compound  space group  system  functional  remark  surface energy γ [J/m²]
(021) MoBa3N4 surface  #61  -  r²SCAN  -  0.57
(103) MnMg2F6 surface  #136  -  r2SCAN+U  -  0.78
K3I2Br  P-3m1  (21-32) surface  r²SCAN  -  0.18
(110) GaMg surface  #88  -  r²SCAN  -  0.70
(11-20) Cu9Mn3Sc2As7 surface  #174  -  r²SCAN  -  0.87
Pd5P  C2/m  (023) surface  r²SCAN  -  1.43
(102) GaZn2AgSe4 surface  #121  -  r²SCAN  -  0.39
(011) AgTe5 surface  #63  -  r²SCAN  perhaps lowered by a distortion  0.20